{"formula": "Si dangling bond (backed by three C) with B in place of the Si near the interface of SiO2 on the polar faces of 4H-SiC (model 3)", "case": "distance from interface 1 0.7 Å, within 4H-SiC, (0001) Si-face in contact with SiO₂", "xc": "HSE06 hybrid DFT", "remark": "one site in one model; one charge is only metastable; this method missed its lab check", "E(-1/-2) − EV in terms of the 4H-SiC valence band edge [eV]": 3.74}